beta-NaFeO2-type LiInS2 by HSE06+D3 => total magnetic moment per atom 0.0 μB/atom